First-principles data

With LAK on r²SCAN geometries, we obtain for SiGe:V (F-43m, N_V = 7.3×10²⁰ cm⁻³, 3.12% of Si sites) (ordered-alloy model without spin-orbit coupling, periodic arrangement of neutral dopant atoms, undoped bulk r2SCAN cell dimensions) (remark: the same calculation in HSE06 missed its lab check) a theoretical energy gap change due to doping, between the band edges of host character of 0.083 eV.
Calculations on InAlP2 (P-4m2) with Mg on 6.25% of the Al sites (6.8×10²⁰ cm⁻³) (ordered alloy, periodic array of neutral dopants, at the undoped r2SCAN lattice, no spin-orbit coupling) with DFT (r2SCAN) (remark: the same calculation in HSE06 missed its lab check) yield a theoretical energy gap change due to doping, between the band edges of host character of 0.007 eV.
With TASK on r²SCAN geometries, we obtain for GaN (P63mc) with Hf on 2.78% of the Ga sites (1.2×10²¹ cm⁻³) (periodic array of neutral dopants, at the undoped r2SCAN lattice, no spin-orbit coupling) (remark: the same calculation in HSE06 missed its lab check) a theoretical energy gap change due to doping, between the band edges of host character of 0.036 eV.
With HSE06 on r²SCAN geometries, we obtain for ZnSe:I (F-43m, N_I = 6.9×10²⁰ cm⁻³, 3.12% of Se sites) (neutral dopants arranged periodically, fixed undoped r2SCAN cell, without spin-orbit interaction) (remark: this method missed its lab check) a theoretical energy gap change due to doping, between the band edges of host character of -0.036 eV.
Calculations on Si3Ge (P-4m2) with Zn on 2.08% of the Si sites (7.5×10²⁰ cm⁻³) (ordered alloy, periodic array of neutral dopants, site beside 2 Si and 2 Ge, at the undoped r2SCAN lattice, site symmetry mm2, no spin-orbit coupling) with HSE06 on r²SCAN geometries (remark: this method missed its lab check; another form is close in energy, and other methods may prefer it) yield a theoretical energy gap change due to doping, between the band edges of host character of -0.234 eV.
Calculations on InGaZnO4 (R3m) doped with germanium to 4.9×10²⁰ atoms/cm³ (4% of the gallium sites) (ordered uncharged dopants in a crystal with separate gallium and zinc layers, r2SCAN-optimized lattice of the undoped material, spin-orbit effects ignored) with LAK on r²SCAN geometries (remark: the same calculation in HSE06 missed its lab check) yield a theoretical energy gap change due to doping, between the band edges of host character of -0.037 eV.
With DFT (r2SCAN), we obtain for BP:Be (F-43m, N_Be = 6.7×10²⁰ cm⁻³, 1.56% of B sites) (neutral dopants arranged periodically, fixed undoped r2SCAN cell, without spin-orbit interaction) (remark: the same calculation in HSE06 missed its lab check) a theoretical energy gap change due to doping, between the band edges of host character of -0.062 eV.
With LAK on r²SCAN geometries, we obtain for SiGe (F-43m) with Be on 6.25% of the Si sites (1.5×10²¹ cm⁻³) (ordered alloy, periodic array of neutral dopants, at the undoped r2SCAN lattice, no spin-orbit coupling) (remark: the same calculation in HSE06 missed its lab check) a theoretical energy gap change due to doping, between the band edges of host character of -0.133 eV.
Calculations on Zn-doped InAlP2 (P-4m2, 3.12% of Al sites substituted, 3.4×10²⁰ cm⁻³) (ordered-alloy model without spin-orbit coupling, periodic arrangement of neutral dopant atoms, undoped bulk r2SCAN cell dimensions) with TASK on r²SCAN geometries (remark: the same calculation in HSE06 missed its lab check; the band edge that is followed isn't the host's outermost in this method) yield a theoretical energy gap change due to doping, between the band edges of host character of -0.029 eV.
With DFT (r2SCAN), we obtain for 3C-SiC (space group F-43m) doped with 1.5×10²¹ cm⁻³ Cd occupying 3.12% of the C sites (neutral dopants arranged periodically, fixed undoped r2SCAN cell, without spin-orbit interaction) (remark: not checked against measurements; its carriers are neither clearly free nor bound) a theoretical energy gap change due to doping, between the band edges of host character of 0.359 eV.
With LAK on r²SCAN geometries, we obtain for Ge-doped InAlP2 (P-4m2, 6.25% of In sites substituted, 6.8×10²⁰ cm⁻³) (ordered-alloy model without spin-orbit coupling, periodic arrangement of neutral dopant atoms, undoped bulk r2SCAN cell dimensions) (remark: not checked against measurements; other states lie between the host-like edges) a theoretical energy gap change due to doping, between the band edges of host character of -0.026 eV.
With LAK on r²SCAN geometries, we obtain for crystalline ZnTe (F-43m) containing 6.25 As_Te impurities per hundred Te sites (1.1×10²¹ cm⁻³) (periodically arranged neutral impurities, cell dimensions from r2SCAN+rVV10 for the undoped crystal, no spin-orbit interaction) (remark: the same calculation in HSE06 missed its lab check) a theoretical energy gap change due to doping, between the band edges of host character of -0.100 eV.